Computed values

the transition state for the gas-phase ligand-exchange reaction IrCl(CO)3 + Si2H6 → IrH(CO)3 + SiH3SiH2Cl (singlet PES, step 1/2) was studied in ωB97X-D3(BJ), where its length of the Ir–Cl bond that is cleaved in the reaction equals 2.43 Å, its MBO(Ir–Cl) for the bond broken during the reaction equals 0.61, its length of the Si–H bond that is cleaved in the reaction equals 1.69 Å, its MBO(Si–H) for the bond broken during the reaction equals 0.61, its Ir–H separation for the bond created by the reaction equals 1.70 Å and its Ir-H MBO (bond formed on reaction) equals 0.37.
Within HSE06 on r2SCAN geometries, an H atom (of a hydroxyl; nearest O at 1.000 and 2.70 Å; its O has Zn at 2.03 Å (which has 4 O), In at 2.17 Å (6 O), In at 2.40 Å (6 O); H at 1.49 Å) at two interstitial H from a split H2 (charge 0; as one H on metal and a hydroxyl; the metals nearest to either H are Zn at 1.6 Å, Zn at 2.4 Å, In at 2.5 Å, Zn at 2.6 Å and In at 2.7 Å) in amorphous In-Zn oxide (In:Zn = 2:1) (remark: such values missed their lab check, which had only other elements; a learned potential made the glass) is found to have a C_Q(²H) of 0.204 MHz and an asymmetry ηQ of the quadrupole coupling tensor of 0.04.
the surface reaction SiH3CH3* → SiH2CH3* + H* on the silicon-terminated (111) face of C54-phase TiSi2 at an initial CH3 coverage of 10.3 per nm² (supercell area of 1.36 nm²) was studied in optB88-vdW//rev-vdW-DF2 (remark: the same calculation in rev-vdW-DF2 missed its lab check on clean surfaces' barriers; the layer has a lower arrangement that the search missed; the barrier may be too high, as the path starts above the reactants' lowest state; the surface itself rearranges; counts from the reactant's rearranged layer; may include a further rebuilding of the surface; it binds differently on the clean surface; the clean surface's value is doubtful), where its coverage-induced shift of the transition-state energy from its clean-surface value, both relative to the gas phase equals 2.42 eV.
The C_i–Va_Al center in Al8Mo3 intermetallic (space group C2/m) (vacant Al 4i site, closest neighbor Al (2.68 Å), cell angle β = 101°) was studied in PBEsol (remark: not checked against measurements; it's magnetic in only some functionals), where its defect formation energy relative to the lowest-energy C site at the Al-rich limit where a native defect becomes spontaneous equals 1.86 eV, its defect formation energy relative to the lowest-energy C site at the Mo-rich limit where a native defect becomes spontaneous equals 0.95 eV and its E_f − E_f,min for C sites at mid-range chemical potentials equals 1.40 eV.
a silicon monovacancy near the interface of SiO2 with the (111) face of silicon (Si side of interface 1, 4.9 Å in, site bound to 4 Si) was studied in HISS (remark: one site in one model; a nearby site is lower; a lower state of another sort isn't counted; the same calculation in HSE06 missed its lab check), where its U_eff (q = +1) equals 0.41 eV and its U_eff (q = 0) equals 0.71 eV.
Mg at a Ni site of the [001] Σ5 (310) symmetric tilt grain boundary in C1 (CaF2-type) NiSi2 (most favorable segregation site, 1 solute per 0.92 nm²) was studied in r2SCAN, where its shortest Mg-Ni distance from the solute equals 2.39 Å, its shortest Mg-Si distance from the solute equals 2.47 Å, its atoms-in-molecules (AIM) charge of the Mg solute atom equals 1.59 e and its volume of the Voronoi polyhedron around the Mg solute equals 15.9 Å3.
Cl migration by the interstitial mechanism in Fe (space group Im-3m) (ferromagnetic, under 1 bar of Cl2, as if the solution stayed dilute and no compound formed) was studied in PBEsol + harmonic transition-state theory on rescaled RPBE geometries and vibrations (remark: not checked against measurements; the small cell strains the interstitial, raising its energy; the small cell strains the saddle, raising its energy), where its common logarithm of the permeability coefficient in atoms per metre per second at 100 °C equals -46.2, its common logarithm of the permeability coefficient in atoms per metre per second at 400 °C equals -17.8 and its common logarithm of the permeability coefficient in atoms per metre per second at 800 °C equals -4.5.
The reaction H(g) + NH2* → NH* + H2(g) (abstraction by a radical) at a surface Si atom on 4H-polytype SiC(0001) otherwise covered by H (H adsorbed on a neighbouring Si atom, 0.98 nm² slab cell) was studied in transition-state theory on ωB97M-V//r2SCAN+rVV10 with a CCSD(T) cluster correction (remark: r2SCAN+rVV10 missed its lab check on barriers), where its log10 r (r in s⁻¹ per free site), from the gas phase at 1 Torr and 1100 °C equals 2.1, its log10 r (r in s⁻¹ per free site), from the gas phase at 1 Torr and 1350 °C equals 2.6 and its log10 r (r in s⁻¹ per free site), from the gas phase at 1 Torr and 1600 °C equals 2.9.
Within PBEsol (partly with r2SCAN force constants) + T-matrix and Boltzmann transport, the As_Te defect in zinc-blende ZnTe (defect charge -1, carrier-phonon scattering not included) (remark: the same calculation in r2SCAN missed its lab check on dopants that give free carriers; the defect's scattering is probably a little low) is found to have a defect concentration giving ΔκL/κL,0 = −10% at 300 K of 9.5e+19 cm^-3.
Within binary-encounter-Bethe (BEB) theory on G0W0 levels//ωB97X-D3(BJ), gaseous PI2 (name: phosphorus diiodide) (remark: not checked against measurements) is found to have an electron energy at which the ionization cross section peaks of 52 eV.
Within r2SCAN+rVV10, a B atom (in BF2; bonded to 2 F, and to N of the surface) of reacted BF3 (split into BF2 (on Al and N) and F (on Al)) on bare AlN (10-10) substrate (adsorbate coverage of 1.08 per nm²) (remark: other products may be lower) is found to have a shortest B–F bond length of 1.30 Å, a longest B–F bond length of 1.44 Å, an adsorbate–substrate bond distance d(B–N) of 1.40 Å and a height along the surface normal, measured from the adsorbate-free slab's topmost heavy atom of 1.4 Å.
Within PBE0-D3(BJ)//ωB97X-D3(BJ), a ligand-exchange intermediate for SnCl2(g) + Ga(CH3)3(g) → Sn(CH3)Cl(g) + Ga(CH3)2Cl(g) (singlet, with both the reactant and the product bonds) (remark: not checked against measurements) is found to have an enthalpy change from the free reactants at 298 K of -54.3 kJ/mol.
Within RPBE on rescaled rev-vdW-DF2 geometries, Ge_Si in TiSi(210) (Si/Ti-terminated, site depth 5.0 Å) (b < c < a setting) (remark: the same calculation in rev-vdW-DF2 missed its lab check on pure metals) is found to have a formation energy of substitutional Ge on the Si site (referenced to the elemental solids) of 0.46 eV.
an Ir atom inserted into amorphous LaAlO3 (charge state q = +3, electron chemical potential at midgap, average over the cells' most stable sites) was studied in PBEsol on r2SCAN geometries (remark: not checked against measurements; a learned potential made the glass), where its E_sol vs. bulk Ir equals 4.01 eV and its solution energy with a gas-phase Ir atom as reference equals -4.37 eV.
Within r2SCAN-D4/SMD//B3LYP-D4, the aqueous cleavage of the Ge-Si bond of Ge(SiH3)2(OH)-SiH3 (a cluster model of SiGe) by HF2⁻ with NH4⁺ (3 further explicit waters, etchant at 1 mol/L, its parts already together, direct path with no adduct) (remark: this method missed its lab check) is found to have a ΔG(separated reactants → reactant complex) at 25 °C of 16.9 kJ/mol, a Gibbs free energy of the intermediate (bond cleaved, new group on the central atom) relative to the separated reactants at 25 °C of 150.3 kJ/mol and a G_rel of the product complex (25 °C, reference: infinitely separated reactants) of 1.1 kJ/mol.
Within HSE06, the Sr_In defect in ordered In0.125Al0.875N (space group Cm) (atomically ordered alloy) (remark: the host's gap may be too narrow; not checked against measurements) is found to have an E(+/0) - E_VBM of 0.74 eV, a donor ionization energy (+/0) of 3.80 eV, an acceptor ionization energy (0/−) of 1.48 eV and an E_CBM - E(0/−) of 3.06 eV.